[DFT (r2SCAN)] amorphous InGaZnO4 (cooled at 3 K/ps), In atom (bonded to 4 O; 3.44 Å from the defect) at an O vacancy holding two H (charge +2; as one H on metal and a hydroxyl; the missing O was bonded to 3 Ga; nearest metals Ga at 1.6 Å, Ga at 2.1 Å, Ga at 2.7 Å, Ga at 2.9 Å and In at 3.4 Å) (remark: not checked against measurements; a learned potential made the glass; includes a lasting rearrangement of the glass; without the cell's charged background, about 0.2 eV higher per unit of positive charge; with the core hole its sign may differ): In 1s binding energy shift in the initial-state approximation, relative to the In mean in the pristine film = 0.36 eV, initial-state indium 1s core-electron binding energy minus that of the same atom without the defect = -0.30 eV
[DFT (r2SCAN)] amorphous In-Ga-Zn oxide (In:Ga:Zn = 4:2:3), In atom (bonded to 6 O; 3.13 Å from the defect) at interstitial H (charge -1; as a hydroxyl; nearest metals Zn at 2.3 Å, Zn at 2.3 Å, Zn at 2.5 Å, In at 2.7 Å and In at 3.1 Å) (remark: not checked against measurements; a learned potential made the glass; it may ionize in a larger cell; metals trap two of the electrons, and in HSE06 such forms are almost never as stable as charge +1; without the cell's charged background, about 0.2 eV higher per unit of positive charge; with the core hole its sign may differ): In 1s binding energy shift in the initial-state approximation, relative to the In mean in the pristine film = -0.95 eV, initial-state indium 1s core-electron binding energy minus that of the same atom without the defect = -0.64 eV
[DFT (r2SCAN)] a-InGaZnO (In:Ga:Zn = 2:1:1), In atom (neighbours O at 2.10, 2.12, 2.12, 2.23, 2.42 and 2.52 Å; nearest metal Zn at 3.27 Å; 3.18 Å from the defect) at interstitial H (charge +1; as a hydroxyl; nearest metals Zn at 2.5 Å, In at 2.7 Å, In at 2.8 Å, In at 3.2 Å and In at 3.2 Å) (remark: not checked against measurements; a learned potential made the glass; without the cell's charged background, about 0.2 eV higher per unit of positive charge; with the core hole its sign may differ): In 1s binding energy shift in the initial-state approximation, relative to the In mean in the pristine film = 0.07 eV, initial-state indium 1s core-electron binding energy minus that of the same atom without the defect = 0.32 eV
[DFT (r2SCAN)] amorphous In-Ga-Zn oxide (In:Ga:Zn = 3:1:2), In atom (bonded to 6 O; 3.80 Å from the defect) at an O vacancy holding two H (charge +2; as one H on metal and a hydroxyl; the missing O was bonded to 2 In, 1 Ga and 1 Zn; nearest metals In at 2.0 Å, In at 2.2 Å, Ga at 2.2 Å, Zn at 2.9 Å and Ga at 3.4 Å) (remark: not checked against measurements; a learned potential made the glass; without the cell's charged background, about 0.2 eV higher per unit of positive charge; with the core hole its sign may differ): In 1s binding energy shift in the initial-state approximation, relative to the In mean in the pristine film = -0.11 eV, initial-state indium 1s core-electron binding energy minus that of the same atom without the defect = 0.11 eV
[DFT (r2SCAN)] amorphous In2O3, In atom (bonded to 4 O; to 5 O without the defect; 2.37 Å from the defect) at an O vacancy holding one H (charge +1; as H on metal; the missing O was bonded to 4 In; nearest metals In at 2.0 Å, In at 2.1 Å, In at 2.4 Å, In at 2.4 Å and In at 3.7 Å) (remark: not checked against measurements; a learned potential made the glass; without the cell's charged background, about 0.2 eV higher per unit of positive charge; with the core hole its sign may differ): In 1s binding energy shift in the initial-state approximation, relative to the In mean in the pristine film = 0.10 eV, initial-state indium 1s core-electron binding energy minus that of the same atom without the defect = 0.33 eV
[DFT (r2SCAN)] a-InGaZnO (In:Ga:Zn = 4:1:1), In atom (bonded to 5 O and 1 H; to 6 O without the defect; 1.89 Å from the defect) at an O vacancy holding one H (charge -1; as H on metal; the missing O was bonded to 3 In and 1 Ga; nearest metals In at 1.6 Å, In at 1.7 Å, In at 2.5 Å, In at 3.3 Å and In at 3.4 Å) (remark: not checked against measurements; a learned potential made the glass; it may ionize in a larger cell; metals trap two of the electrons, and in HSE06 such forms are almost never as stable as charge +1; without the cell's charged background, about 0.2 eV higher per unit of positive charge; with the core hole its sign may differ): In 1s binding energy shift in the initial-state approximation, relative to the In mean in the pristine film = -0.15 eV, initial-state indium 1s core-electron binding energy minus that of the same atom without the defect = 0.07 eV
[DFT (r2SCAN)] amorphous In-Ga-O with In:Ga = 3:1, In atom (bonded to 6 O; 2.51 Å from the defect) at interstitial H (charge +1; as a hydroxyl; nearest metals In at 2.5 Å, In at 2.7 Å, In at 2.7 Å, In at 2.9 Å and In at 3.2 Å) (remark: not checked against measurements; a learned potential made the glass; without the cell's charged background, about 0.2 eV higher per unit of positive charge; with the core hole its sign may differ): In 1s binding energy shift in the initial-state approximation, relative to the In mean in the pristine film = 0.17 eV, initial-state indium 1s core-electron binding energy minus that of the same atom without the defect = 0.09 eV
[DFT (r2SCAN)] a-InGaZnO (In:Ga:Zn = 5:1:6), In atom (bonded to 6 O; to 5 O without the defect; 3.69 Å from the defect) at an O vacancy holding one H (charge -1; as H on metal; the missing O was bonded to 1 In, 1 Ga and 1 Zn; nearest metals In at 1.7 Å, In at 2.0 Å, In at 2.3 Å, Zn at 2.3 Å and Zn at 3.7 Å) (remark: not checked against measurements; a learned potential made the glass; the structure isn't a minimum in HSE06; metals trap two of the electrons, and in HSE06 such forms are almost never as stable as charge +1; without the cell's charged background, about 0.2 eV higher per unit of positive charge; with the core hole its sign may differ): In 1s binding energy shift in the initial-state approximation, relative to the In mean in the pristine film = -0.31 eV, initial-state indium 1s core-electron binding energy minus that of the same atom without the defect = -0.35 eV
[DFT (r2SCAN)] amorphous In-Ga-Zn oxide (In:Ga:Zn = 10:1:1), In atom (bonded to 6 O; to 5 O without the defect; 3.64 Å from the defect) at an O vacancy (charge 0; the missing O was bonded to 3 In; nearest metals In at 1.3 Å, In at 1.9 Å, In at 2.5 Å, In at 3.6 Å and In at 3.6 Å) (remark: not checked against measurements; a learned potential made the glass; includes a lasting rearrangement of the glass; with the core hole its sign may differ): In 1s binding energy shift in the initial-state approximation, relative to the In mean in the pristine film = 0.17 eV, initial-state indium 1s core-electron binding energy minus that of the same atom without the defect = -0.01 eV